Calculated properties

crystal, space group, case, method, result
LaPdGeN, P4/nmm, -, PBEsol+DMFT, maximum PM-phase persistent d-shell moment 0.024 μ_B; max. d-shell μ_inst 0.737 μ_B; quasiparticle mass renormalization 1.012
In1 N1 Ti3, #221, -, PBEsol+DMFT, maximum PM-phase persistent d-shell moment 0.249 μ_B; max. d-shell μ_inst 1.619 μ_B; quasiparticle mass renormalization 1.323
Co1 Fe2, #139, at 12 GPa, PBEsol+DMFT, maximum PM-phase persistent d-shell moment 1.947 μ_B; max. d-shell μ_inst 2.424 μ_B
V2Fe, Fddd, -, PBEsol+DMFT, maximum PM-phase persistent d-shell moment 0.245 μ_B; max. d-shell μ_inst 1.859 μ_B; quasiparticle mass renormalization 1.326
Co4 Ni1 Sc5, #123, -, PBEsol+DMFT, maximum PM-phase persistent d-shell moment 0.322 μ_B; max. d-shell μ_inst 1.439 μ_B; quasiparticle mass renormalization 1.529
Co1 Cu1 In3, #156, -, PBEsol+DMFT, maximum PM-phase persistent d-shell moment 0.203 μ_B; max. d-shell μ_inst 1.395 μ_B; quasiparticle mass renormalization 1.355
LaRh2Si2N, I4/mmm, -, PBEsol+DMFT, maximum PM-phase persistent d-shell moment 0.014 μ_B; max. d-shell μ_inst 1.158 μ_B; quasiparticle mass renormalization 1.034
MgNi3S4, P-43m, +3% shear strain between [001] and [110], PBEsol+DMFT, maximum PM-phase persistent d-shell moment 0.215 μ_B; max. d-shell μ_inst 1.109 μ_B; quasiparticle mass renormalization 1.507
Al1 V1, #63, -, PBEsol+DMFT, maximum PM-phase persistent d-shell moment 0.332 μ_B; max. d-shell μ_inst 1.965 μ_B; quasiparticle mass renormalization 1.385
V2MoTe6, C2/m, -, PBEsol+DMFT, maximum PM-phase persistent d-shell moment 0.301 μ_B; max. d-shell μ_inst 1.933 μ_B; quasiparticle mass renormalization 1.238
ZrRu2Sb, P4/mmm, -, PBEsol+DMFT, maximum PM-phase persistent d-shell moment 0.031 μ_B; max. d-shell μ_inst 1.455 μ_B; quasiparticle mass renormalization 1.119
NdNi4Cd, F-43m, -, PBEsol+DMFT, maximum PM-phase persistent d-shell moment 0.121 μ_B; max. d-shell μ_inst 0.996 μ_B; quasiparticle mass renormalization 1.623
ZrRu2TaN4, P2/m, -, PBEsol+DMFT, maximum PM-phase persistent d-shell moment 0.129 μ_B; max. d-shell μ_inst 1.342 μ_B; quasiparticle mass renormalization 1.083
Co1 Ga1 Mn1, #107, -, PBEsol+DMFT, maximum PM-phase persistent d-shell moment 3.039 μ_B; max. d-shell μ_inst 3.308 μ_B
LuCoIrGe2, I-4m2, -, PBEsol+DMFT, maximum PM-phase persistent d-shell moment 0.131 μ_B; max. d-shell μ_inst 1.398 μ_B; quasiparticle mass renormalization 1.161
Pt1 S2 Se2 Ti1, #156, -3% uniaxial strain along [1-100], PBEsol+DMFT, maximum PM-phase persistent d-shell moment 0.066 μ_B; max. d-shell μ_inst 1.458 μ_B; quasiparticle mass renormalization 1.086
Ag1 Bi2 In2 Ni1, #22, -, PBEsol+DMFT, maximum PM-phase persistent d-shell moment 0.081 μ_B; max. d-shell μ_inst 0.975 μ_B; quasiparticle mass renormalization 1.174
VAu4, I4/mmm, -, PBEsol+DMFT, maximum PM-phase persistent d-shell moment 1.559 μ_B; max. d-shell μ_inst 2.434 μ_B; quasiparticle mass renormalization 2.380
MnTiF6, Fm-3m, -, PBEsol+DMFT, maximum PM-phase persistent d-shell moment 4.906 μ_B; max. d-shell μ_inst 4.915 μ_B
Ga3 Ge2 Ru1 Sc3, #189, -, PBEsol+DMFT, maximum PM-phase persistent d-shell moment 0.042 μ_B; max. d-shell μ_inst 1.438 μ_B; quasiparticle mass renormalization 1.020
YIrCoSi2, I-4m2, -, PBEsol+DMFT, maximum PM-phase persistent d-shell moment 0.120 μ_B; max. d-shell μ_inst 1.381 μ_B; quasiparticle mass renormalization 1.131
γ-TiAl, -, -, PBEsol+DMFT, maximum PM-phase persistent d-shell moment 0.308 μ_B; max. d-shell μ_inst 1.661 μ_B; quasiparticle mass renormalization 1.313
B2 Ge1 Sn1 V4, #187, -, PBEsol+DMFT, maximum PM-phase persistent d-shell moment 0.178 μ_B; max. d-shell μ_inst 1.835 μ_B; quasiparticle mass renormalization 1.226
Co4 Nb3 Zn1, #166, -, PBEsol+DMFT, maximum PM-phase persistent d-shell moment 0.908 μ_B; max. d-shell μ_inst 1.761 μ_B; quasiparticle mass renormalization 2.286